## Te, slab cut parallel to the (10-11) plane, about 10 Å thick, with Se for the outermost Te
PBEsol results
E_vac − E_VBM: 4.99 eV